Calculated properties

When Pd<sub>2</sub>Ge<sub>2</sub>S<sub>4</sub>TeSe (Cm) is calculated with MACE-MPA-0 (machine-learned potential) (remark: doubtful: it includes the strain energy of another functional's geometry), the energy of mixing from PdGeS2Se and PdGeS2Te in the C2/m structure is -1.604 meV/atom. We ran DFT-r2SCAN on Al-site Si (Si<sub>Al</sub>) (site 2 of 2) in Sc<sub>2</sub>InAl<sub>3</sub>N<sub>6</sub> (P-3m1) (substituted fraction x = 1/12) and found that its lattice constant a is 3.037 Å, its lattice constant c is 14.96 Å, its mean distance from the doped site to its 6 nearest neighbours is 2.006 Å and its change in volume per atom is -0.615 %. We ran DFT-r2SCAN on AlB<sub>3</sub>N<sub>3</sub>As (Pm) and found that its lattice constant a is 5.022 Å, its lattice constant b is 2.685 Å and its lattice constant c is 6.116 Å. When the (110) surface of MnPd2In (Fm-3m) (6.7 Å film) is calculated with AM05 (remark: doubtful), the spin polarisation near the Fermi level is -28.74 %. We ran DFT-HSE06 on a (010)-oriented La<sub>3</sub>Pd<sub>3</sub>Ge surface (Imm2) (8.6 Å slab) and found that its work function is 3.20 eV. We ran DFT-PBEsol on La-site Y (Y<sub>La</sub>) in Ba<sub>3</sub>Mg<sub>4</sub>La (P4/mmm) (substituted fraction x = 1/4) and found that its density of states within about 0.4 eV of the Fermi level is 0.987 states/eV per atom. We ran DFT-PBEsol on a neutral N interstitial defect (N<sub>i</sub>) in PtAgBi<sub>2</sub>O<sub>6</sub> (R3) (supercell of 30 atoms) and found that its density of states within about 0.4 eV of the Fermi level is 0.317 states/eV per atom. When the neutral Pt vacancy (V<sub>Pt</sub>) in Y<sub>3</sub>Pt<sub>4</sub>Ge<sub>4</sub> (C2/m) (supercell of 33 atoms) is calculated with DFT-r2SCAN, the mean outward shift of the defect site's first shell of neighbours is -0.043 Å and the largest shift of a host atom is 0.147 Å.